Simulation summary

PET-OMat-S (machine-learned potential) run on Lu1 Sc1 Se4 (space group P4/nmm), 2 + 2 superlattice finished: stiffness matrix element C11 = 124.6 GPa, stiffness matrix element C12 = 65.82 GPa, stiffness matrix element C13 = 41.43 GPa, stiffness matrix element C33 = 135.6 GPa, stiffness matrix element C44 = 32.95 GPa
MACE-MPA-0 (machine-learned potential) run on Ag1 Hg1 Pd2 (space group P4/mmm) finished: stiffness matrix element C11 = 101.0 GPa, stiffness matrix element C12 = 118.8 GPa, stiffness matrix element C13 = 100.9 GPa, stiffness matrix element C33 = 132.7 GPa, stiffness matrix element C44 = 61.91 GPa, highest Γ-point phonon frequency of the simulation cell = 146.5 cm^-1
PET-MAD-S 1.6+D3(BJ) (machine-learned potential) run on Ac1 F1 H1 I1 (space group R3m) finished: stiffness matrix element C11 = 112.4 GPa, stiffness matrix element C12 = 32.85 GPa, stiffness matrix element C13 = 12.26 GPa, stiffness matrix element C33 = 68.29 GPa, stiffness matrix element C44 = 6.33 GPa, highest Γ-point phonon frequency of the simulation cell = 1099 cm^-1
EAM (force field) run on Co1 Fe2 Ni4 W1 (space group P4/mmm), 1 + 1 superlattice finished: stiffness matrix element C11 = 179.1 GPa, stiffness matrix element C12 = 214.0 GPa, stiffness matrix element C13 = 160.2 GPa, stiffness matrix element C33 = 197.4 GPa, stiffness matrix element C44 = 108.5 GPa
EAM (force field) run on fluorite-type platinum dialuminide finished: stiffness matrix element C11 = 132.4 GPa, stiffness matrix element C12 = 112.2 GPa, stiffness matrix element C44 = -22.00 GPa
PET-MAD-S 1.6 (machine-learned potential) run on As1 Cu3 P1 Y1 (space group P-3m1), 2 + 2 superlattice finished: stiffness matrix element C11 = 189.7 GPa, stiffness matrix element C12 = 86.13 GPa, stiffness matrix element C13 = 63.65 GPa, stiffness matrix element C33 = 147.0 GPa, stiffness matrix element C44 = 19.77 GPa
PET-OMAD-S (machine-learned potential) run on AlB2-type calcium disilicide (space group P6/mmm) finished: stiffness matrix element C11 = 96.75 GPa, stiffness matrix element C12 = 98.92 GPa, stiffness matrix element C13 = 21.78 GPa, stiffness matrix element C33 = 97.03 GPa, stiffness matrix element C44 = 37.56 GPa
PET-OMAD-S (machine-learned potential) run on B1 La1 N1 Rh1 (space group P4/nmm) finished: stiffness matrix element C11 = 215.0 GPa, stiffness matrix element C12 = 120.3 GPa, stiffness matrix element C13 = 82.80 GPa, stiffness matrix element C33 = 281.1 GPa, stiffness matrix element C44 = -44.53 GPa
r2SCAN meta-GGA run on Al4 Co1 Fe1 (space group P4/mmm) (remark: doubtful) finished: stiffness matrix element C11 = 121.4 GPa, stiffness matrix element C12 = 138.9 GPa, stiffness matrix element C13 = 105.7 GPa, stiffness matrix element C33 = 213.6 GPa, stiffness matrix element C44 = 173.3 GPa, highest Γ-point phonon frequency of the simulation cell = 477.8 cm^-1
SevenNet-0 (machine-learned potential) run on Pd4NiCu3 (space group P4/mmm) (remark: doubtful: it relaxed to a cell whose proportions differ from the given one's by over 8%) finished: stiffness matrix element C11 = 235.4 GPa, stiffness matrix element C12 = 84.81 GPa, stiffness matrix element C13 = 160.6 GPa, stiffness matrix element C33 = 190.5 GPa, stiffness matrix element C44 = 66.22 GPa
GFN1-xTB (tight binding) run on B1 indium monoarsenide finished: stiffness matrix element C11 = 296.5 GPa, stiffness matrix element C12 = -8.13 GPa, stiffness matrix element C44 = -6.22 GPa